Simulation summary

Within MACE-MPA-0 (machine-learned potential), tetragonal LaAg2Al2 in I4/mmm, #139 is found to have an E_f of -0.37 eV atom⁻¹.
monoclinic In7GaAs6Sb2 in Pm, #6 was studied in vdW-DF3-opt1, where its E_f equals -0.16 eV atom⁻¹.
tetragonal Cs2MgI4 in I4/mmm, #139 was studied in DFT-LDA (remark: doubtful: it includes the strain energy of another functional's geometry), where its E_f equals -1.63 eV atom⁻¹.
hexagonal delafossite YCuO2 was studied in DFT-LDA (remark: doubtful: it includes the strain energy of another functional's geometry), where its E_f equals -2.60 eV atom⁻¹.
A two-dimensional crystal of orthorhombic NbO2I in Pnma, #62 (1 layer) was studied in r²SCAN+rVV10, where its E_f equals -2.35 eV atom⁻¹.
Within SevenNet-l3i5 (machine-learned potential), ScHfTi2Sb2 in I4mm is found to have an E_f of -0.61 eV atom⁻¹.
orthorhombic Ge3Sn5 in Fmm2, #42 was studied in HSE06 hybrid DFT (remark: doubtful: it includes the strain energy of another functional's geometry), where its E_f equals 0.05 eV atom⁻¹.
Within MACE-MPA-0+D3(BJ) (machine-learned potential), monoclinic Mo2S2SeTe in Cm, #8 is found to have an E_f of -0.71 eV atom⁻¹.
Within HSE06 hybrid DFT, triclinic Ba2SbAs3P2 in P1, #1 is found to have an E_f of -0.70 eV atom⁻¹.
Within rVV10, a two-dimensional crystal of trigonal HfTi2Se6 in P-31m, #162 (1 layer) is found to have an E_f of -1.03 eV atom⁻¹.
orthorhombic MnFe3Co4Ni8 in Pmm2, #25 was studied in r2SCAN meta-GGA (remark: doubtful: it includes the strain energy of another functional's geometry), where its E_f equals -0.11 eV atom⁻¹.
tetragonal Ag2CuPS4 in I-4, #82 was studied in DFT (PBEsol), where its E_f equals -0.23 eV atom⁻¹.